O vacancy with 2 N in place of 2 O beside it near the interface of amorphous HfO2 on monolayer WSe2, a-HfO2 side of interface 1, d = 2.0 Å | HISS (remark: one site in one model; shallow levels aren't counted; the defect moves or rebonds away from this site; a nearby site is lower; a lower state of another sort isn't counted; includes a wider rearrangement of the stack) | stable charge with the Fermi level at the VBM of monolayer WSe2: 1 e | stable charge with the Fermi level at the CBM of monolayer WSe2: 0.00 e
selenium vacancy with an added nitrogen atom near the interface of amorphous Al2O3 on monolayer WSe2, defect depth 1.6 Å from interface 1, host monolayer WSe2 | r²SCAN+rVV10 (remark: one site in one model; shallow levels aren't counted; includes a wider rearrangement of the stack) | stable charge with the Fermi level at the VBM of monolayer WSe2: 0.00 e | stable charge with the Fermi level at the CBM of monolayer WSe2: -1 e